Simulation summary

Pb2CdSeSTe (Cm) by r²SCAN -> mean distance from Se to its 6 nearest neighbours 3.023 Å, mean distance from S to its 6 nearest neighbours 2.971 Å
Li2LaBiSeS3 (Pm) by r²SCAN -> mean distance from Se to its 6 nearest neighbours 2.934 Å, mean distance from S to its 6 nearest neighbours 2.849 Å